Hf2Pt2SSe7 (space group P3m1), -0.75% biaxial strain in the (0001) plane by PBE+D3(BJ) => density of states within about 0.4 eV of the Fermi energy 0.154 states/eV per atom, strain energy 1.296 meV atom⁻¹, average in-plane stress (tensile positive) -1.218 GPa
PtSnSe4 (space group No. 164) by PBE+D3(BJ) => atomic volume 22.5 Å^3/atom
InAg (space group No. 187) by DFT-r2SCAN => a 3.200 Å, length of lattice vector c 4.638 Å, density 8.991 g/cm3, mean nearest-neighbour (NN) spacing 2.965 Å
MnPtNa3O4 (space group No. 63) by PBE+U => a 5.799 Å, b 8.202 Å, length of lattice vector c 10.97 Å